4H-carborundum, phosphorus-hydrogen pair (P$_{C}$–H$_{i}$), 4H polytype, charge +1, spin 1/2, on the hexagonal site of C, about Cs symmetry, nucleus: C with 4 Si at 1.86 to 1.90 Å, 4.8 Å from the atom with the most spin / DD-PBE0 on HSE06 geometries (remark: this charge is never the stable one) / isotropic ¹³C hyperfine coupling constant 13.1 MHz / ¹³C anisotropic hyperfine parameter b (A∥ = a + 2b) 2.75 MHz / integrated spin magnetization in the atom's Voronoi volume 0.027 electrons